Computed values

## ZrTiV2Mo4N8 [C2/m]
r2SCAN+SOC results
remark: doubtful: it includes the strain energy of another functional's geometry
energy of mixing from ZrVMo2N4 and TiVMo2N4 in the P2/m structure: 6.258 meV/atom